Q: What does r2SCAN meta-GGA give for CaZnTi2O6 (P42/nmc)?
A: The net magnetization is 0.00 Bohr magnetons per atom.